Calculated properties

DFT-PBEsol run on CsTlK₂S₂ [Pmn2₁] finished: onset of strong absorption (10 per μm) = 2.307 eV, reflectance at 589 nm = 24.95 %, refractive index at 589 nm = 2.989, extinction coefficient at 589 nm = 0.135, refractive index at 193 nm = 1.453, extinction coefficient at 193 nm = 1.002
DFT (r2SCAN) run on Al₆AsN₅ [P31m] finished: onset of strong absorption (10 per μm) = 4.505 eV, reflectance at 589 nm = 16.98 %, refractive index at 589 nm = 2.402, extinction coefficient at 589 nm = 0.000, refractive index at 193 nm = 2.534, extinction coefficient at 193 nm = 1.109
evGW0@PBEsol run on SnGeSe₂Te₂ [P1] finished: onset of strong absorption (10 per μm) = 1.857 eV, reflectance at 589 nm = 40.87 %, refractive index at 589 nm = 4.292, extinction coefficient at 589 nm = 1.016, refractive index at 193 nm = 1.630, extinction coefficient at 193 nm = 2.200
r2SCAN0 run on silicon mononitride (SiN) [Pnnm] finished: onset of strong absorption (10 per μm) = 5.156 eV, reflectance at 589 nm = 12.41 %, refractive index at 589 nm = 2.088, extinction coefficient at 589 nm = 0.000, refractive index at 193 nm = 2.533, extinction coefficient at 193 nm = 1.005; vs expt.: SiN (phase not stated): refractive index = 2.2 (at 1550 nm, LPCVD film, nominal composition)
r2SCAN50 run on Cd₅BeS₃Te₃ [Cm] finished: onset of strong absorption (10 per μm) = 5.037 eV, reflectance at 589 nm = 14.42 %, refractive index at 589 nm = 2.225, extinction coefficient at 589 nm = 0.000, refractive index at 193 nm = 3.227, extinction coefficient at 193 nm = 0.905
DFT (r2SCAN) run on BaLaCuS₃ [Cmcm] finished: onset of strong absorption (10 per μm) = 3.115 eV, reflectance at 589 nm = 21.95 %, refractive index at 589 nm = 2.762, extinction coefficient at 589 nm = 0.046, refractive index at 193 nm = 2.169, extinction coefficient at 193 nm = 1.534
SCAN run on Ag4SiGeS6 [Cm] finished: onset of strong absorption (10 per μm) = 2.139 eV, reflectance at 589 nm = 26.45 %, refractive index at 589 nm = 3.053, extinction coefficient at 589 nm = 0.421, refractive index at 193 nm = 2.238, extinction coefficient at 193 nm = 1.400
HSEsol run on CoCuC8N12 [Cmmm] (remark: not the ground state; doubtful) finished: onset of strong absorption (10 per μm) = 6.281 eV, reflectance at 589 nm = 7.414 %, refractive index at 589 nm = 1.748, extinction coefficient at 589 nm = 0.000, refractive index at 193 nm = 2.452, extinction coefficient at 193 nm = 0.350
DFT (r2SCAN) run on sodium antimony disulfide (NaSbS₂) [C2/m] finished: onset of strong absorption (10 per μm) = 2.384 eV, reflectance at 589 nm = 34.95 %, refractive index at 589 nm = 3.837, extinction coefficient at 589 nm = 0.445, refractive index at 193 nm = 0.837, extinction coefficient at 193 nm = 2.277
DFT-PBEsol run on KLiAg2I4 [I222] finished: onset of strong absorption (10 per μm) = 2.868 eV, reflectance at 589 nm = 18.21 %, refractive index at 589 nm = 2.489, extinction coefficient at 589 nm = 0.000, refractive index at 193 nm = 2.029, extinction coefficient at 193 nm = 1.351
hybrid DFT (HSE06) run on RaNa₂SiS₄ [I4̄2m] finished: onset of strong absorption (10 per μm) = 5.035 eV, reflectance at 589 nm = 13.34 %, refractive index at 589 nm = 2.151, extinction coefficient at 589 nm = 0.000, refractive index at 193 nm = 2.620, extinction coefficient at 193 nm = 1.438
TASK run on potassium hydrosulfide (KHS) [Pmc2₁] finished: onset of strong absorption (10 per μm) = 7.926 eV, reflectance at 589 nm = 3.313 %, refractive index at 589 nm = 1.445, extinction coefficient at 589 nm = 0.000, refractive index at 193 nm = 1.643, extinction coefficient at 193 nm = 0.023